Relaxed structures from a DFT study of Pb on Al's site in InAlP2 (P-4m2)

They can include metastable forms and reference structures, such as a clean host or a free molecule. Learned potentials proposed many of the starting structures, and made any amorphous part.

A periodic cell (Al11In12P24Pb, charge +1), relaxed in r2SCAN with forces of up to 0.11 eV/Å left:
48
Lattice="-4.0164 -8.0328 -5.6938 4.0164 -8.0328 5.6938 -8.0328 4.0164 5.6938" pbc="T T T"
Al -6.089 -6.033 -2.836
P -2.038 -12.058 -1.567
P -6.004 -4.022 -1.572
P -6.024 -8.032 -1.549
P -1.999 -8.194 -1.408
P -2.002 -3.851 -1.408
In -8.024 -4.076 -0.053
In -8.026 -8.037 0.007
In -4.072 -8.043 0.054
In -4.071 -4.011 0.055
P -0.182 -14.057 1.405
P -7.849 -2.011 1.416
P -4.028 -10.062 1.568
P -0.007 -10.063 1.56
P -8.026 -6.026 1.552
P -4.015 -6.026 1.569
P 0.006 -6.016 1.567
P -3.996 -1.988 1.564
P 0.007 -1.977 1.566
Al -6.034 -10.046 2.844
Al -2.019 -10.036 2.845
Al -10.034 -6.067 2.826
Al -2.001 -6.014 2.849
Pb -10.044 -2.006 2.837
Al -6.025 -6.02 2.85
Al -5.963 -2.001 2.887
Al -1.997 -2.009 2.859
P -6.027 -12.055 4.127
P -6.026 -8.034 4.127
P -1.991 -8.024 4.121
P 1.979 -8.025 4.127
P -6.02 -4.017 4.149
P -2.008 -4.014 4.142
P -6.019 0.01 4.151
In -8.05 -7.978 5.629
In -4.005 -7.978 5.64
In -0.01 -8.031 5.695
In -4.008 -4.01 5.693
In -0.012 -4.016 5.695
In -7.969 -4.017 5.752
In -7.968 0.016 5.75
P -4.027 -6.023 7.239
P -0.031 -6.025 7.235
P -4.017 -2.01 7.244
Al -6.032 -5.982 8.517
Al -2.025 -6.029 8.533
Al -6.016 -2.008 8.538
In -4.032 -4.068 11.322

A periodic cell (Al11In12P24Pb, charge -1), relaxed in r2SCAN:
48
Lattice="-4.0164 -8.0328 -5.6938 4.0164 -8.0328 5.6938 -8.0328 4.0164 5.6938" pbc="T T T"
Al -6.189 -6.068 -2.887
P -2.058 -12.067 -1.617
P -6.004 -4.073 -1.609
P -6.022 -8.039 -1.539
P -1.991 -8.216 -1.414
P -2.008 -3.845 -1.412
In -0.077 -12.056 -0.066
In -4.021 -8.056 0.032
In -8.016 -8.036 0.027
In -7.967 -4.049 -0.032
In -4.043 -3.996 0.027
In 0.02 -3.987 0.03
P -0.481 -14.091 1.288
P -7.561 -2.018 1.341
P -0.022 -10.101 1.538
P 0.01 -6.025 1.519
P -4.051 -10.077 1.573
P -7.997 -6.024 1.575
P -4.005 -6.028 1.559
P -3.886 -1.991 1.577
P 0.068 -1.976 1.564
Pb -10.056 -2.01 2.618
Al -2.026 -10.075 2.83
Al 1.944 -10.047 2.847
Al -1.977 -6.016 2.818
Al 1.995 -6.037 2.828
Al -6.035 -10.072 2.88
Al -10.011 -6.043 2.859
Al -5.994 -6.041 2.873
Al -5.855 -2.002 2.864
Al -1.913 -2.004 2.858
P -1.982 -8.028 4.069
P 1.943 -8.043 4.067
P -1.994 -4.025 4.137
P -6.042 -12.065 4.185
P -6.019 -8.06 4.17
P -5.99 -4.022 4.151
P -6.01 -0.005 4.17
In 3.92 -8.082 5.625
In -3.944 -8.026 5.657
In -0.014 -8.05 5.688
In -7.995 -4.053 5.72
In -3.993 -4.039 5.711
In 0.005 -4.048 5.702
P -0.164 -6.051 7.243
P -4.078 -6.049 7.257
P -4.012 -2.025 7.261
Al -2.1 -6.037 8.567

A periodic cell (Al11In12P24Pb, atomic moments summing to 0.5 μB), relaxed in r2SCAN:
48
Lattice="-4.0164 -8.0328 -5.6938 4.0164 -8.0328 5.6938 -8.0328 4.0164 5.6938" pbc="T T T"
Al -6.116 -6.043 -2.872
P -2.049 -12.071 -1.579
P -5.997 -4.044 -1.59
P -6.019 -8.024 -1.543
P -1.995 -8.258 -1.377
P -2.003 -3.783 -1.375
In -7.999 -4.061 -0.052
In -8.028 -8.03 0.005
In -4.052 -8.055 0.055
In -4.064 -3.984 0.05
P -0.259 -14.065 1.371
P -7.761 -2.008 1.385
P 0.011 -6.019 1.544
P -4.044 -10.068 1.585
P -0.002 -10.085 1.568
P -8.017 -6.02 1.555
P -4.011 -6.018 1.558
P -3.96 -1.976 1.583
P 0.04 -1.964 1.584
Al -2.018 -10.049 2.842
Al 1.985 -9.994 2.848
Al -1.989 -6.009 2.829
Pb -10.041 -2.003 2.829
Al -6.044 -10.054 2.864
Al -10.017 -6.069 2.853
Al -6.015 -6.02 2.853
Al -5.939 -1.99 2.871
Al -1.963 -1.999 2.862
P -6.026 -8.034 4.14
P -1.982 -8.019 4.096
P 1.968 -8.01 4.113
P -6.02 -4.01 4.146
P -2.003 -4.014 4.137
P -6.034 -12.06 4.15
P -6.028 0.013 4.158
In 3.974 -8.081 5.634
In -8.074 -7.998 5.63
In -3.982 -7.992 5.639
In -0.012 -8.033 5.693
In -4.008 -4.014 5.69
In -0.01 -4.017 5.699
In -7.98 -4.045 5.752
In -7.985 0.038 5.757
P -4.053 -6.025 7.238
P -0.083 -6.027 7.237
P -4.016 -2.01 7.242
Al -2.061 -6.026 8.54
Al -6.022 -2.007 8.532

A periodic cell (Al23In24P48Pb, charge +1), relaxed in r2SCAN:
96
Lattice="0 8.0328 11.3876 8.0328 -12.0491 0 8.0328 12.0491 0" pbc="T T T"
In 8.044 -0.005 0.004
In 12.04 -0.007 0.003
P 7.855 -10.036 1.417
P 4.197 2.01 1.417
P 8.028 -6.017 1.546
P 8.053 2.01 1.539
P 12.028 2.01 1.538
P 4.018 6.03 1.548
P 8.033 6.02 1.549
P 12.05 6.021 1.549
P 4.02 -2.016 1.553
P 8.034 -2.006 1.554
P 12.048 -2.008 1.555
P 8.03 10.032 1.551
Al 6.019 -6.021 2.845
Al 10.038 -5.956 2.821
Al 6.029 -2.013 2.849
Al 10.039 -1.992 2.849
Pb 2.009 2.009 2.834
Al 6.027 6.029 2.844
Al 10.04 6.008 2.841
Al 6.019 10.037 2.848
Al 10.039 9.973 2.826
Al 6.091 2.009 2.875
Al 10.04 2.008 2.851
Al 13.991 2.009 2.872
P 6.025 -4.018 4.142
P 6.035 -0.004 4.145
P 10.042 0.007 4.144
P 14.051 -0.003 4.144
P 6.033 4.022 4.143
P 10.041 4.01 4.136
P 14.05 4.021 4.144
P 6.026 8.031 4.141
P 10.042 8.002 4.145
P 10.042 -3.989 4.15
P 2.009 4.188 4.264
P 10.042 11.881 4.269
In 8.029 -4.009 5.693
In 4.077 -0.015 5.746
In 8.045 0.001 5.703
In 12.04 0.002 5.702
In 4.074 4.041 5.741
In 8.047 4.015 5.696
In 12.036 4.016 5.695
In 16.009 4.041 5.741
In 4.022 8.041 5.693
In 8.032 8.021 5.692
In 12.052 8.021 5.692
In 7.975 12.035 5.746
P 8.029 -2.009 7.247
P 4.013 2.015 7.246
P 8.032 2.009 7.244
P 12.052 2.011 7.243
P 8.037 6.017 7.24
P 12.043 6.018 7.24
P 4.019 10.041 7.247
P 8.036 14.066 7.246
P 8.023 -6 7.265
P 4.025 6.049 7.265
P 8.029 10.017 7.256
P 12.051 10.016 7.257
Al 6.024 -2.016 8.542
Al 10.04 -2.008 8.529
Al 6.024 2.019 8.535
Al 10.041 2.018 8.533
Al 2.007 6.023 8.544
Al 6.04 6.023 8.542
Al 10.039 6.021 8.539
Al 14.038 6.021 8.541
Al 6.021 10.035 8.542
Al 10.039 10.035 8.548
Al 6.023 14.069 8.536
Al 10.04 14.062 8.548
P 6.001 0.007 9.812
P 10.043 0.002 9.822
P 2.01 4.019 9.838
P 6.027 4.018 9.836
P 10.043 4.016 9.836
P 14.058 4.018 9.836
P 2.009 8.037 9.832
P 6.052 8.027 9.826
P 10.043 8.026 9.835
P 14.033 8.024 9.826
P 10.042 12.049 9.828
P 6.049 12.056 9.812
In 8.015 0.064 11.328
In 4.036 7.972 11.339
In 4.035 12.111 11.331
In 8.014 20.02 11.339
In 4.021 4.007 11.384
In 8.036 4.03 11.383
In 12.05 4.028 11.384
In 8.04 12.055 11.384
In 12.043 12.056 11.383
In 8.032 16.055 11.384

A periodic cell (Al23In24P48Pb, charge -1), relaxed in r2SCAN:
96
Lattice="0 8.0328 11.3876 8.0328 -12.0491 0 8.0328 12.0491 0" pbc="T T T"
P 7.833 -10.032 1.397
P 4.24 2.019 1.358
P 8.031 -5.999 1.534
P 3.995 -2.038 1.544
P 8.023 -1.995 1.53
P 12.046 -1.995 1.528
P 8.074 2.015 1.522
P 12.006 2.016 1.524
P 4.004 6.049 1.534
P 8.025 6.005 1.52
P 12.046 6.007 1.518
P 8.033 10.006 1.545
Al 6.018 -6.021 2.823
Al 10.033 -5.847 2.846
Al 6.011 -2.012 2.828
Al 10.034 -1.922 2.824
Al 6.071 2.01 2.795
Al 10.037 2.007 2.827
Al 14.004 2.01 2.804
Al 10.036 5.933 2.813
Al 6.016 6.026 2.823
Al 6.018 10.034 2.832
Al 10.028 9.86 2.863
Pb 2.035 2.002 3.014
P 6.022 -4.018 4.13
P 10.041 -3.869 4.136
P 6.008 0.002 4.115
P 10.034 0.039 4.142
P 14.053 -0.001 4.12
P 6.012 4.016 4.112
P 10.036 3.974 4.131
P 14.056 4.02 4.114
P 10.041 7.874 4.135
P 6.022 8.029 4.133
P 2.002 4.462 4.325
P 10.022 11.59 4.354
In 8.008 -7.951 5.7
In 8.036 -4.01 5.683
In 4.028 -0.074 5.715
In 8.011 -0.001 5.674
In 12.051 -0.001 5.679
In 8.019 4.011 5.66
In 12.052 4.015 5.662
In 4.031 4.095 5.706
In 4.011 8.041 5.688
In 8.037 8.025 5.683
In 12.043 8.023 5.683
In 7.992 11.979 5.726
P 8.027 -2.003 7.237
P 3.995 2.015 7.172
P 8.023 2.011 7.217
P 12.046 2.014 7.219
P 8.033 6.005 7.221
P 12.038 6.007 7.224
P 4.007 10.047 7.242
P 8.041 14.075 7.173
P 7.999 -5.983 7.28
P 4.038 6.068 7.284
P 7.993 9.992 7.288
P 12.073 9.992 7.283
Al 10.031 -2.002 8.537
Al 5.993 2.015 8.484
Al 10.032 2.012 8.515
Al 1.999 6.037 8.537
Al 6.045 6.027 8.535
Al 10.033 6.016 8.519
Al 14.024 6.034 8.539
Al 10.033 10.026 8.532
Al 6.043 14.074 8.481
Al 10.034 14.061 8.492
Al 6.037 -2.029 8.557
Al 5.996 10.02 8.561
P 6.009 0.024 9.778
P 10.034 0.015 9.819
P 2.002 4.01 9.808
P 6.017 4.006 9.804
P 10.036 4.015 9.819
P 14.055 4.014 9.806
P 1.998 8.036 9.836
P 6.031 8.003 9.826
P 10.036 8.017 9.823
P 14.046 8.013 9.833
P 6.038 12.082 9.771
P 10.037 12.054 9.797
In 8.005 0.036 11.349
In 8.022 12.044 11.346
In 12.053 12.044 11.346
In 4.041 12.096 11.334
In 4.013 4.006 11.362
In 8.019 4.027 11.364
In 12.053 4.027 11.365
In 4.024 7.992 11.362
In 8.025 8.042 11.372
In 12.046 8.044 11.371
In 8.024 16.052 11.363
In 8.015 20.049 11.38

A periodic cell (Al23In24P48Pb, atomic moments summing to 0.5 μB), relaxed in r2SCAN:
96
Lattice="0 8.0328 11.3876 8.0328 -12.0491 0 8.0328 12.0491 0" pbc="T T T"
In 4.023 -4.021 0.004
In 8.035 -4.008 0.01
In 12.055 -4.011 0.007
In 8.037 0.003 0.013
In 12.049 0 0.013
In 8.03 8.026 0.006
P 7.776 -10.034 1.381
P 4.268 2.012 1.381
P 12.005 2.013 1.546
P 12.046 6.017 1.549
P 8.033 -6.015 1.561
P 4.013 -2.019 1.563
P 8.035 -2.001 1.56
P 12.044 -2.006 1.56
P 8.078 2.01 1.55
P 4.015 6.033 1.558
P 8.034 6.015 1.551
P 8.035 10.024 1.565
Al 10.039 5.98 2.849
Al 6.016 -6.025 2.85
Al 10.04 -5.913 2.856
Al 6.025 -2.009 2.855
Al 10.039 -1.965 2.862
Pb 2.007 2.013 2.86
Al 6.098 2.009 2.851
Al 10.041 2.005 2.861
Al 13.979 2.01 2.852
Al 6.026 6.026 2.851
Al 10.039 9.937 2.864
Al 6.019 10.04 2.855
P 6.024 -4.019 4.147
P 14.059 0 4.147
P 6.027 4.018 4.146
P 14.056 4.018 4.147
P 6.027 8.031 4.149
P 10.044 -3.939 4.169
P 6.029 0 4.15
P 10.044 0.02 4.17
P 10.041 3.993 4.151
P 10.043 7.953 4.158
P 2.008 4.299 4.305
P 10.041 11.779 4.313
In 8.028 -4.013 5.706
In 4.058 -0.035 5.748
In 8.031 -0.001 5.712
In 12.057 0.002 5.712
In 8.039 4.011 5.697
In 12.044 4.013 5.695
In 4.053 4.065 5.741
In 16.03 4.065 5.738
In 4.024 8.039 5.708
In 8.034 8.022 5.703
In 12.051 8.024 5.701
In 7.994 12.018 5.75
P 4.01 2.019 7.23
P 8.043 6.008 7.246
P 12.039 6.011 7.242
P 8.043 14.074 7.233
P 8.015 -5.995 7.29
P 8.032 -2.009 7.26
P 8.031 2.012 7.254
P 12.047 2.014 7.252
P 4.031 6.056 7.29
P 4.016 10.044 7.261
P 8.017 10.009 7.279
P 12.059 10.008 7.28
Al 6.009 2.025 8.528
Al 6.049 6.024 8.547
Al 10.041 6.022 8.549
Al 14.028 6.022 8.547
Al 6.037 14.074 8.523
Al 10.042 14.062 8.541
Al 6.027 -2.024 8.557
Al 10.04 -2.01 8.552
Al 10.039 2.012 8.55
Al 2.006 6.028 8.562
Al 6.017 10.028 8.562
Al 10.036 10.033 8.556
P 5.997 0.018 9.797
P 10.04 0.002 9.842
P 2.009 4.013 9.847
P 6.033 4.018 9.839
P 10.043 4.018 9.847
P 14.058 4.015 9.837
P 6.055 8.013 9.831
P 10.044 8.026 9.849
P 14.03 8.011 9.828
P 6.051 12.071 9.799
P 10.04 12.053 9.834
P 2.005 8.035 9.857
In 7.996 0.053 11.339
In 4.051 12.102 11.342
In 4.048 7.982 11.355
In 16.031 7.982 11.357
In 8.03 12.047 11.385
In 12.05 12.05 11.382

A periodic cell (Al11In12P24Pb, charge +1), relaxed in HSE06 with forces of up to 0.11 eV/Å left:
48
Lattice="-4.0164 -8.0328 -5.6938 4.0164 -8.0328 5.6938 -8.0328 4.0164 5.6938" pbc="T T T"
Al -6.079 -6.034 -2.84
P -2.033 -12.055 -1.564
P -6.005 -4.027 -1.567
P -6.023 -8.03 -1.546
P -2.001 -8.166 -1.429
P -2.004 -3.879 -1.429
In -8.029 -8.035 0.007
In -8.023 -4.066 -0.047
In -4.063 -8.043 0.052
In -4.063 -4.003 0.052
P -0.149 -14.057 1.424
P -7.882 -2.008 1.432
P -8.028 -6.021 1.549
P -4.029 -10.059 1.565
P -0.003 -10.059 1.556
P -4.015 -6.02 1.56
P 0.003 -6.018 1.557
P -3.999 -1.986 1.564
P 0.01 -1.983 1.561
Al -6.035 -10.048 2.847
Al -2.016 -10.041 2.845
Al -10.034 -6.06 2.831
Al -2.001 -6.014 2.849
Pb -10.042 -2.006 2.838
Al -6.023 -6.021 2.85
Al -5.974 -2.002 2.88
Al -1.996 -2.007 2.858
P -6.03 -12.056 4.136
P -6.029 -8.035 4.133
P -1.993 -8.027 4.121
P 1.986 -8.025 4.128
P -6.021 -4.015 4.149
P -2.009 -4.013 4.144
P -6.024 0.007 4.149
In -8.049 -7.984 5.639
In -4.004 -7.984 5.642
In -0.006 -8.031 5.693
In -7.976 -4.017 5.745
In -4.008 -4.013 5.697
In -0.009 -4.017 5.696
In -7.977 0.012 5.743
P -4.029 -6.028 7.238
P -0.028 -6.027 7.235
P -4.019 -2.008 7.242
Al -6.031 -5.987 8.523
Al -2.024 -6.028 8.534
Al -6.02 -2.007 8.539
In -4.032 -4.064 11.334

A periodic cell (Al11In12P24Pb, net moment 1 μB), relaxed in HSE06:
48
Lattice="-4.0164 -8.0328 -5.6938 4.0164 -8.0328 5.6938 -8.0328 4.0164 5.6938" pbc="T T T"
Al -6.109 -6.04 -2.868
P -2.038 -12.069 -1.576
P -6.003 -4.041 -1.58
P -6.02 -8.027 -1.543
P -1.996 -8.247 -1.383
P -2.002 -3.793 -1.383
In -0.036 -12.021 -0.052
In -8.025 -8.028 0.006
In -8.004 -4.057 -0.045
In -4.056 -3.982 0.048
In -4.049 -8.054 0.051
P -0.254 -14.066 1.377
P -7.774 -2.008 1.385
P 0.007 -6.016 1.537
P -4.042 -10.068 1.576
P 0 -10.076 1.561
P -8.021 -6.021 1.555
P -4.009 -6.017 1.553
P -3.967 -1.975 1.576
P 0.036 -1.969 1.576
Al -2.016 -10.051 2.841
Al 1.988 -9.998 2.849
Al -1.99 -6.01 2.834
Pb -10.043 -2.003 2.827
Al -6.042 -10.053 2.861
Al -10.023 -6.066 2.856
Al -6.014 -6.023 2.852
Al -5.946 -1.993 2.865
Al -1.968 -2 2.859
P -6.029 -8.035 4.144
P -1.989 -8.021 4.102
P 1.974 -8.013 4.113
P -6.016 -4.011 4.147
P -2.005 -4.013 4.143
P -6.038 -12.056 4.154
P -6.026 0.009 4.159
In 3.973 -8.074 5.642
In -3.985 -7.995 5.645
In -0.009 -8.03 5.689
In -7.983 -4.04 5.745
In -4.009 -4.016 5.696
In -0.004 -4.022 5.697
In -7.99 0.038 5.748
P -4.045 -6.027 7.24
P -0.075 -6.029 7.237
P -4.019 -2.007 7.241
Al -2.052 -6.026 8.544
Al -6.027 -2.007 8.533

A periodic cell (Al11In12P24Pb, charge -1), relaxed in HSE06:
48
Lattice="-4.0164 -8.0328 -5.6938 4.0164 -8.0328 5.6938 -8.0328 4.0164 5.6938" pbc="T T T"
Al -6.19 -6.07 -2.893
P -2.064 -12.069 -1.612
P -5.998 -4.076 -1.611
P -6.015 -8.038 -1.533
P -1.993 -8.216 -1.411
P -2.011 -3.845 -1.407
In -0.081 -12.054 -0.069
In -4.021 -8.064 0.038
In -8.016 -8.035 0.02
In -7.96 -4.053 -0.035
In -4.048 -3.988 0.03
In 0.02 -3.982 0.035
P -0.47 -14.092 1.288
P -7.569 -2.018 1.34
P -0.016 -10.108 1.541
P -4.011 -6.026 1.547
P 0.011 -6.028 1.514
P -4.054 -10.083 1.575
P -7.998 -6.026 1.567
P -3.884 -1.989 1.576
P 0.071 -1.968 1.561
Pb -10.056 -2.013 2.621
Al -2.023 -10.074 2.832
Al -1.982 -6.015 2.812
Al -6.037 -10.072 2.886
Al 1.949 -10.043 2.855
Al -10.011 -6.046 2.862
Al -5.996 -6.04 2.873
Al -5.856 -2.001 2.862
Al -1.911 -2.005 2.86
P -1.972 -8.024 4.069
P 1.937 -8.036 4.075
P -1.995 -4.026 4.14
P -6.034 -12.068 4.192
P -6.019 -8.057 4.177
P -5.997 -4.021 4.157
P -6.015 -0.005 4.175
In 3.922 -8.083 5.62
In -3.938 -8.023 5.651
In -0.015 -8.048 5.693
In -7.998 -4.062 5.724
In -3.995 -4.04 5.706
In 0.001 -4.045 5.702
P -4.082 -6.05 7.246
P -0.168 -6.045 7.238
P -4.007 -2.024 7.248
Al -6.034 -2.02 8.518
Al -2.105 -6.037 8.567

A periodic cell (Al11In12P24Pb, charge +1), relaxed in DD-RSH-CAM:
48
Lattice="-4.0164 -8.0328 -5.6938 4.0164 -8.0328 5.6938 -8.0328 4.0164 5.6938" pbc="T T T"
Al -6.081 -6.034 -2.84
P -2.034 -12.056 -1.57
P -6.023 -8.03 -1.552
P -6.005 -4.027 -1.574
P -2.001 -8.171 -1.43
P -2.004 -3.874 -1.43
In -8.028 -8.035 0.007
In -8.022 -4.068 -0.049
In -4.065 -8.043 0.053
In -4.064 -4.003 0.053
P -0.155 -14.058 1.425
P -7.876 -2.008 1.433
P -4.029 -10.06 1.571
P -0.004 -10.06 1.563
P -8.028 -6.021 1.555
P -4.015 -6.021 1.566
P 0.003 -6.018 1.564
P -3.998 -1.985 1.57
P 0.01 -1.983 1.567
Al -6.035 -10.048 2.847
Al -2.017 -10.041 2.845
Al -10.034 -6.061 2.831
Al -2.001 -6.014 2.849
Pb -10.043 -2.006 2.838
Al -6.023 -6.021 2.851
Al -5.972 -2.002 2.881
Al -1.996 -2.007 2.859
P -6.029 -12.055 4.13
P -6.028 -8.035 4.127
P -1.992 -8.027 4.115
P 1.985 -8.025 4.122
P -6.021 -4.015 4.142
P -2.009 -4.013 4.138
P -6.023 0.008 4.143
In -8.049 -7.982 5.637
In -4.003 -7.982 5.64
In -0.006 -8.031 5.693
In -7.974 -4.018 5.746
In -4.008 -4.013 5.697
In -0.01 -4.017 5.696
In -7.974 0.013 5.745
P -4.029 -6.028 7.244
P -0.029 -6.027 7.24
P -4.019 -2.009 7.248
Al -6.031 -5.986 8.524
Al -2.025 -6.028 8.534
Al -6.019 -2.007 8.539
In -4.032 -4.066 11.332

A periodic cell (Al11In12P24Pb, net moment 1 μB), relaxed in DD-RSH-CAM:
48
Lattice="-4.0164 -8.0328 -5.6938 4.0164 -8.0328 5.6938 -8.0328 4.0164 5.6938" pbc="T T T"
Al -6.116 -6.044 -2.872
P -2.049 -12.071 -1.585
P -5.997 -4.044 -1.596
P -6.019 -8.024 -1.548
P -1.995 -8.258 -1.383
P -2.003 -3.784 -1.381
In -7.998 -4.06 -0.051
In -8.027 -8.03 0.006
In -4.051 -8.055 0.056
In -4.063 -3.983 0.052
P -0.26 -14.064 1.374
P -7.762 -2.008 1.389
P 0.011 -6.018 1.548
P -4.045 -10.067 1.589
P -0.003 -10.084 1.571
P -8.018 -6.02 1.559
P -4.011 -6.017 1.562
P -3.961 -1.975 1.586
P 0.039 -1.964 1.588
Al -2.018 -10.049 2.842
Al 1.985 -9.994 2.849
Al -1.989 -6.01 2.83
Pb -10.041 -2.004 2.83
Al -6.044 -10.055 2.864
Al -10.017 -6.07 2.853
Al -6.015 -6.021 2.853
Al -5.939 -1.991 2.872
Al -1.963 -1.999 2.863
P -6.034 -12.06 4.145
P -6.026 -8.035 4.134
P -1.982 -8.019 4.091
P 1.968 -8.01 4.107
P -6.02 -4.01 4.14
P -2.003 -4.014 4.132
P -6.029 0.013 4.152
In 3.975 -8.08 5.635
In -8.073 -7.998 5.631
In -3.981 -7.992 5.64
In -0.011 -8.033 5.694
In -4.007 -4.014 5.691
In -0.009 -4.016 5.7
In -7.979 -4.045 5.753
In -7.984 0.039 5.758
P -4.054 -6.024 7.242
P -0.084 -6.027 7.241
P -4.017 -2.009 7.246
Al -2.061 -6.027 8.54
Al -6.023 -2.007 8.533

A periodic cell (Al11In12P24Pb, charge -1), relaxed in DD-RSH-CAM:
48
Lattice="-4.0164 -8.0328 -5.6938 4.0164 -8.0328 5.6938 -8.0328 4.0164 5.6938" pbc="T T T"
Al -6.198 -6.071 -2.891
P -2.063 -12.069 -1.619
P -5.998 -4.077 -1.619
P -6.015 -8.038 -1.539
P -1.992 -8.212 -1.418
P -2.012 -3.849 -1.413
In -0.081 -12.053 -0.07
In -4.022 -8.064 0.039
In -8.015 -8.035 0.02
In -7.958 -4.055 -0.036
In -4.052 -3.987 0.031
In 0.02 -3.981 0.036
P -0.48 -14.092 1.292
P -7.56 -2.018 1.346
P -0.018 -10.109 1.547
P 0.011 -6.028 1.519
P -4.055 -10.084 1.58
P -7.996 -6.026 1.573
P -4.01 -6.026 1.553
P -3.879 -1.989 1.582
P 0.074 -1.967 1.569
Pb -10.057 -2.012 2.607
Al -2.025 -10.074 2.832
Al -1.981 -6.014 2.813
Al -6.037 -10.073 2.887
Al 1.947 -10.044 2.857
Al -10.008 -6.045 2.863
Al -5.995 -6.041 2.874
Al -5.848 -2.001 2.865
Al -1.907 -2.005 2.861
P -1.971 -8.024 4.063
P 1.937 -8.036 4.069
P -1.993 -4.026 4.135
P -6.034 -12.068 4.188
P -6.018 -8.057 4.173
P -5.997 -4.021 4.151
P -6.016 -0.004 4.171
In 3.921 -8.085 5.619
In -3.936 -8.021 5.651
In -0.015 -8.048 5.693
In -7.997 -4.063 5.725
In -3.994 -4.04 5.706
In 0.003 -4.046 5.702
P -0.175 -6.046 7.244
P -4.085 -6.05 7.253
P -4.007 -2.024 7.253
Al -6.033 -2.02 8.518
Al -2.109 -6.037 8.569
